Calculated properties

HSE06 hybrid DFT predicts that Ba2 S6 Tl3 U1 (#12) has a computed direct band gap of 2.35 eV.
HSE06 hybrid DFT gives Ba1 Cu4 S3 (#62) a computed direct band gap of 1.68 eV and a bandgap calculated with spin–orbit coupling (SOC) of 1.67 eV.
HSE06 hybrid DFT gives C2 Cu1 K1 (#131) a computed direct band gap of 3.09 eV and a bandgap calculated with spin–orbit coupling (SOC) of 3.06 eV.
HSE06 hybrid DFT gives K2VBr4Cl2 (C2/m) a computed direct band gap of 1.80 eV.
r2SCAN meta-GGA predicts that Rb2NaTlF6 (C2/m) has a computed direct band gap of 4.40 eV and a bandgap calculated with spin–orbit coupling (SOC) of 4.38 eV.
r2SCAN+rVV10 predicts that Cs3Ca2NpSe6 (C2/m) has a computed direct band gap of 0.73 eV.
HSE06 hybrid DFT predicts that Na2InNpCl8 (P-1) has a computed direct band gap of 2.43 eV.
HSE06 hybrid DFT gives Ce1 Na3 Sb2 Te6 (#12) a computed direct band gap of 2.00 eV.